Calculated properties

the tantalum titanium silicide TaTiSi in Fmmm was studied in SOGGA, where its density of states within about 0.2 eV of the Fermi level equals 0.638 states/eV per atom.
Within HSE06, CaCuAl in I4/mmm is found to have a density of states within about 0.2 eV of the Fermi level of 0.278 states/eV per atom.
intermetallic NiAuPb$_2$ in P$\bar{3}$m1 ((10$\bar{1}$0)-plane biaxial strain: -2.4%) was studied in PBEsol, where its density of states within about 0.2 eV of the Fermi level equals 0.533 states/eV per atom, its mean Fermi velocity equals 7.212 10⁵ m/s and its mean in-plane stress, positive in tension equals -3.002 GPa.
Pt2Ge in P63/mmc was studied in r2SCAN+rVV10, where its density of states within about 0.2 eV of the Fermi level equals 0.443 states/eV per atom.
Within r²SCAN, V$_2$TiCN$_2$ in I4mm is found to have a density of states within about 0.2 eV of the Fermi level of 0.520 states/eV per atom, a Drude plasma energy (mean over directions) of 5.814 eV, a Drude plasma energy (in the basal plane) of 7.010 eV, a Drude plasma energy (along c) of 1.776 eV, a resistivity times mean free path, ρλ (mean over directions) of 7.111 10⁻¹⁶ Ω m² and a resistivity times mean free path, ρλ (in the basal plane) of 4.989 10⁻¹⁶ Ω m².
the nickel aluminum phosphide NiAlP in F$\bar{4}$3m was studied in r²SCAN, where its density of states within about 0.2 eV of the Fermi level equals 0.148 states/eV per atom.
Within rev-vdW-DF2, MgHfSb in P4/nmm is found to have a density of states within about 0.2 eV of the Fermi level of 0.296 states/eV per atom.
Within vdW-DF3-opt2, Zn2AgB in R3m is found to have a density of states within about 0.2 eV of the Fermi level of 0.235 states/eV per atom and a mean Fermi velocity of 8.827 10⁵ m/s.
Within WC, L12 Pt$_3$Zn (remark: doubtful) is found to have a density of states within about 0.2 eV of the Fermi level of 0.922 states/eV per atom and a mean Fermi velocity of 3.986 10⁵ m/s.
the scandium palladium sulfide ScPd$_5$S in P4/mmm was studied in HSE03+SOC (remark: doubtful: the average over energy may be far from the value at the Fermi level itself, and can even change the other way), where its density of states within about 0.2 eV of the Fermi level equals 0.385 states/eV per atom.
Within PBEsol+SOC, intermetallic ZrPtAg in I4mm is found to have a density of states within about 0.2 eV of the Fermi level of 0.409 states/eV per atom.
Within LDA, intermetallic W$_2$Ru$_3$Al$_3$ in Amm2 is found to have a density of states within about 0.2 eV of the Fermi level of 0.463 states/eV per atom.